Computed values

We ran r²SCAN on CrCoO4 (I41md, #109) and found that its heat of formation is -1.65 eV/atom.
When AsCl5 (Pmmn) is calculated with r2SCAN+D4, the heat of formation is -0.60 eV/atom.